Within LAK on r2SCAN geometries, As-site-doped GaAs (F-43m) with 6.9×10²⁰ Sn atoms per cm³ (3.12% of that sublattice) (non-SOC calculation, ordered array of neutral impurities, host at its undoped r2SCAN lattice constants) (remark: not checked against measurements) is found to have a spectral weight of the unfolded band at the Fermi surface of 62 %, a site-projected band weight on Sn (Fermi surface) of 16 % and a pre-doping band weight on the replaced atom at E_F of 2.2 %. As-site-doped InAs (F-43m) with 5.6×10²⁰ Sn atoms per cm³ (3.12% of that sublattice) (ordered neutral dopants, r2SCAN+rVV10 lattice parameters of the pristine host, spin-orbit coupling neglected) was studied in HSE06 on r2SCAN geometries (remark: not checked against measurements), where its spectral weight of the unfolded band at the Fermi surface equals 64 %, its site-projected band weight on Sn (Fermi surface) equals 15 % and its pre-doping band weight on the replaced atom at E_F equals 2.3 %.